1. AlN (aluminum nitride) (space group P6_3mc, #186), indium on the aluminum sublattice at a threading screw dislocation with b = [0001], Burgers vector [0001], line along [0001], lowest core structure found, one defect per 10.0 Å of line: HSE06 on r2SCAN geometries (remark: the same calculation in r2SCAN missed its lab check in Si) binding energy to the dislocation (positive if they attract, charge 0) 2.08 eV
2. Si (space group Fd-3m), Si vacancy at the 30° Shockley partial, Burgers vector 1/6⟨112⟩, line along ⟨110⟩, glide plane (111), core structure: glide set, with its core atoms paired along the line, one defect per 15.4 Å of line: dielectric-dependent r2SCAN hybrid on r2SCAN geometries (remark: the same calculation in r2SCAN missed its lab check) binding energy to the dislocation (positive if they attract, charge 0) 1.81 eV
3. Rh (rhodium metal) (space group Fm-3m, #225), S_i at the 1/2⟨110⟩ 60° dislocation, Burgers vector 1/2⟨110⟩, line along ⟨110⟩, glide plane (111), one defect per 8.0 Å of line: RPBE on PBEsol geometries (remark: the same calculation in r2SCAN missed its lab check in other metals) binding energy to the dislocation (positive if they attract) 1.81 eV
4. W (space group Im-3m), Ru on W's site at the 1/2⟨111⟩ screw dislocation, Burgers vector 1/2⟨111⟩, line along ⟨111⟩, one defect per 8.2 Å of line: RPBE on PBEsol geometries (remark: the same calculation in r2SCAN missed its lab check) binding energy to the dislocation (positive if they attract) 0.73 eV
5. Ir (iridium) (space group Fm-3m, #225), sulfur replacing iridium at the 60-degree (1/2)⟨110⟩ dislocation, Burgers vector 1/2⟨110⟩, line along ⟨110⟩, glide plane (111), one defect per 8.1 Å of line: r2SCAN on PBEsol geometries (remark: this method missed its lab check in other metals) binding energy to the dislocation (positive if they attract) 1.49 eV
6. GaAs (space group F-43m), Fe on Ga's site at the Ga core of the 90° Shockley partial, Burgers vector 1/6⟨112⟩, line along ⟨110⟩, glide plane (111), core structure: glide set, with the double-period reconstruction, one defect per 16.0 Å of line: HSE06 on r2SCAN geometries (remark: the same calculation in r2SCAN missed its lab check in Si; includes the potential of a charged line, which depends on the cell) binding energy to the dislocation (positive if they attract, charge -1) 0.12 eV
7. GaN (gallium(III) nitride) (space group P6_3mc, #186), sodium on the gallium sublattice at a threading screw dislocation with b = [0001], Burgers vector [0001], line along [0001], lowest core structure found, one defect per 10.4 Å of line: HSE06 on r2SCAN geometries (remark: the same calculation in r2SCAN missed its lab check in Si) binding energy to the dislocation (positive if they attract, Fermi level 1.36 eV above the valence band) 4.17 eV, binding energy to the dislocation (positive if they attract, Fermi level 3.07 eV above the valence band) 1.90 eV
8. SiC (space group P63mc), F on C's site at the Si core of the basal 90° Shockley partial, 4H polytype, Burgers vector 1/3⟨1-100⟩, line along ⟨11-20⟩, glide plane (0001), core structure: glide set, with the double-period reconstruction, one defect per 12.3 Å of line: dielectric-dependent r2SCAN hybrid on r2SCAN geometries (remark: the same calculation in r2SCAN missed its lab check in Si) binding energy to the dislocation (positive if they attract, charge +1) 2.39 eV
9. Ru (ruthenium metal) (space group P6_3/mmc, #194), Ta at an Ru lattice site, (0001)⟨11-20⟩ edge dislocation,, Burgers vector 1/3⟨11-20⟩, line along ⟨1-100⟩, glide plane (0001), one defect per 9.3 Å of line: RPBE on PBEsol geometries (remark: the same calculation in r2SCAN missed its lab check in other metals) binding energy to the dislocation (positive if they attract) 1.04 eV
10. Mo (molybdenum) (space group Im-3m, #229), substitutional Cr (Mo site) at the 1/2⟨111⟩ dislocation of screw character, Burgers vector 1/2⟨111⟩, line along ⟨111⟩, one defect per 8.1 Å of line: PBEsol (remark: the same calculation in r2SCAN missed its lab check in other metals) binding energy to the dislocation (positive if they attract) 0.10 eV
11. Cu (space group Fm-3m), interstitial C at the 1/2⟨110⟩ 60° dislocation, Burgers vector 1/2⟨110⟩, line along ⟨110⟩, glide plane (111), one defect per 7.6 Å of line: RPBE on PBEsol geometries (remark: the same calculation in r2SCAN missed its lab check) binding energy to the dislocation (positive if they attract) 0.32 eV